Calculated properties

According to transition-state theory on r²SCAN+rVV10 (no better than guessing on published processes), the initial uptake of Mo(CO)6 after the inhibitor butanoic acid (100 Pa; a layer with a one-molecule gap in each cell wherever it stays) on pristine Mo(110) compared to a-SiO2 with a surface OH density of 4.1 per nm² (precursor at 10 Pa) (remark: this method missed its lab check on sticking probabilities; first steps on ideal surfaces, not a film's selectivity; one patch of a glass that a learned potential made; the limits are for a further step that takes 1 s or no time; the slab has a lower form; this approach missed its lab check on selectivity; uptake on Mo(110) is rough; uptake on SiO2 is rough) has a lower limit of log10 of the uptake rate on Mo(110) over that on SiO2 (150 °C) of 9.5, a lower limit of log10 of the uptake rate on Mo(110) over that on SiO2 (250 °C) of 4.7, a upper limit of log10 of the uptake rate on Mo(110) over that on SiO2 (150 °C) of 11.1 and a upper limit of log10 of the uptake rate on Mo(110) over that on SiO2 (250 °C) of 9.7.